DFT results

CH3CH(CH3)O* → CH3C(CH3)O* + H* on Co(0001) by optB88-vdW//rev-vdW-DF2 (remark: the same calculation in rev-vdW-DF2 missed its lab check) → energy barrier for the surface reaction from the adsorbed initial state 0.98 eV